{"formula": "Mn2IrGa", "sg": "I-4m2, No. 119", "xc": "r2SCAN with spin-orbit coupling, self-consistent", "self-consistent anisotropy constant K in r2SCAN [MJ/m³]": 4.95, "self-consistent anisotropy energy per magnetic atom in r2SCAN [meV]": 0.857}
{"formula": "Ba2ZnZrS5", "sg": "Pnma, No. 62", "xc": "r2SCAN meta-GGA", "calculated least direct gap [eV]": 0.92}
{"formula": "Co3Pt7", "sg": "C2/m, No. 12", "xc": "r2SCAN meta-GGA", "volume [Å³ per atom]": 14.2}
{"formula": "Ti8Co2CuC8", "sg": "P4/nmm, No. 129", "xc": "r2SCAN meta-GGA", "largest atomic moment [μB]": 2.14, "magnetisation [T]": 0.00, "size of the spin polarisation at Fermi level [%]": 0.00, "lead of parallel spins over the best other order [meV per magnetic atom]": -27}